ordered Sn0.5Ge0.5Te (R3m, rhombohedral) by strained cells' stresses (r2SCAN) -> longitudinal modulus used as AMSET input 34 GPa
Ca2CuWO6 (calcium copper tungsten oxide) (P-1, triclinic) by r2SCAN+U -> formation energy -2.51 eV/atom
CuNOF4 (P-1, triclinic) by r2SCAN+rVV10 -> theoretical density 3.29 g/cm3, formation energy ΔEcp relative to the most competing phases 12 meV per atom, cohesive energy of the solid 3.36 eV/atom
RhTaO4 (I41md), temperature: 300 by r²SCAN -> κL along the highest-κ direction at room temperature (r2SCAN, BTE) 14.92 W/m-K, average lattice thermal conductivity κL at room temperature without isotope scattering (Boltzmann transport equation, r2SCAN) 14.77 W/m-K, proportion of heat-carrying phonon scattering due to four-phonon interactions in an r2SCAN BTE calculation at room temperature 4.7 %, mean free path above which phonons carry half of the heat at room temperature (Boltzmann transport, r²SCAN) 85.2 nm, r2SCAN phonon thermal conductivity in the a direction at room temperature from Boltzmann transport theory 14.68 W/m-K, phonon thermal conductivity along b at room temperature from r²SCAN Boltzmann transport calculations 14.68 W/m-K
TlScSe2 (thallium scandium selenide) (R-3m, rhombohedral) by HSE -> theoretical electronic band gap 1.02 eV
LiAlSi7As2 (P-3m1) by r²SCAN -> magnetic moment 0.00 μB/atom
Si2P2O (P-3m1, trigonal) by BSE on r2SCAN -> linear dichroism at the O 1s absorption edge 1.83 Mb, redshift of the first oxygen K-edge peak from the conduction band onset by the Bethe-Salpeter equation -1.3 eV
Rh3SbS6 (R3, rhombohedral) by r²SCAN -> magnetic moment 0.00 μB/atom
Mg11Cu2Sb8 (magnesium copper antimonide) (P-1, triclinic) by r²SCAN -> mean atomic volume 27.5 Å³ per atom
ordered Cd0.5Zn0.5SiAs2 (I-4, tetragonal) by HSE06, on the structure from r2SCAN -> high-frequency dielectric constant (HSE06) 10.50
silicon-III, (211) facet by r²SCAN -> E_vac − E_VBM 5.03 eV; vs measured: Si (Fd-3m): ionisation energy = 5.1 eV (photoemission threshold)
ordered Ga0.2Al0.8Sb (I-4, tetragonal) by r²SCAN -> theoretical density 4.45 g/cm3, formation energy ΔEcp relative to the most competing phases 2 meV per atom, cohesive energy of the solid 3.25 eV/atom
GaCCl6F (P-1, triclinic) by r2SCAN+rVV10 -> mean atomic volume 25.5 Å³ per atom
MgO (Fm-3m), temperature: 300 by Boltzmann equation in PBEsol -> PBEsol-BTE ⟨κ_lat⟩ at room temperature 53.65 W/m-K, lowest directional κL at room temperature from the PBEsol phonon Boltzmann transport equation 53.65 W/m-K, κL,max/κL,min at room temperature from the PBEsol phonon BTE 1.00, average phonon linewidth-to-frequency ratio at room temperature from the Boltzmann transport equation with PBEsol 0.77 %, ratio of off-diagonal to total phonon thermal conductivity at room temperature in a PBEsol BTE calculation 0.42 %; vs measured: thermal conductivity = 37 W/(m K) (magnesia, 298 K)
La-Y compound La2Y (P63/mmc, hexagonal) by linear response in PBEsol -> electron-phonon coupling constant 1.47
Cu3VTeS3 (R3m), temperature: 300, grain: 50 by Boltzmann equation in PET-MAD, on a structure that the potential relaxed and DFT didn't -> MLIP-BTE fraction of phonon thermal conductivity arising from intermode tunneling at room temperature 0.75 %, relative contribution of four-phonon processes to the scattering of heat-carrying modes at room temperature, from the Boltzmann transport equation with a machine-learned potential 13.5 %, mean free path above which phonons carry half of the heat at room temperature (Boltzmann transport, machine-learned potential) 121.3 nm, aa component of the lattice thermal conductivity tensor at room temperature (phonon Boltzmann equation, ML interatomic potential) 7.24 W/m-K, MLIP-based phonon thermal conductivity in the b direction at room temperature from Boltzmann transport theory 7.24 W/m-K, κL along c at room temperature (MLIP-BTE) 7.31 W/m-K
LiAl3GeSb2 (Imm2) by a fit to the RPA's screening (on r2SCAN's bands) -> reciprocal screening length 1.13 Å⁻¹
SmAcBe2O5 (samarium actinium beryllium oxide) (C2, monoclinic), (11-2) facet by r²SCAN (remark: may be polar) -> surface formation energy 1.25 J/m^2
V2WO6 (vanadium tungsten oxide) (P42/mnm, tetragonal), double counting: following, bands: r2scan, kelvin: 600, wavelength: 633 by r2SCAN+DMFT at 600 K with no U on the anions -> DMFT-calculated reflectivity R at λ = 633 nm 19 %, optical absorption coefficient α at λ = 633 nm (DMFT) 11.1 per μm, DMFT absorption onset (α = 5 μm⁻¹) in the insulating state 0.6 eV, DMFT solar absorptance of a 200 nm film 86 %
Pr4Zn3Si5 (P-6m2) by r²SCAN -> bulk resistivity at room temperature 40.9 uOhm cm
KSb2O4 (Fd-3m) by r2SCAN+rVV10 -> Drude plasma frequency for E ∥ a 0.50 eV, Drude plasma frequency for E ∥ b 0.50 eV, plasma energy along the c direction 0.50 eV, max. eigenvalue of the ωp tensor 0.50 eV
YAg3Pd3O8 (yttrium silver palladium oxide) (R-3m, rhombohedral) by r2SCAN+rVV10 -> formation energy -0.97 eV/atom
Li5MgHf18N24 (lithium magnesium hafnium nitride) (Cm, monoclinic) by r²SCAN -> transparency bandwidth above the lowest plasmon energy 0.79 eV, spectral bandwidth of optical hyperbolicity 0.00 eV, C* value in CIELAB colour space 28, lightness in CIE L*a*b* colour space 43, a* value 25, b* (yellowness/blueness) -13
ScTaCN (P4/mmm), spin-orbit: if heavy by the Boltzmann equation for a metal (r2SCAN, scaled by Ziman's formula, with PBEsol's spin-orbit correction) -> phonon-limited resistivity at 77 K from the Ziman formula (r2SCAN, including any spin-orbit correction) 1.94 uOhm cm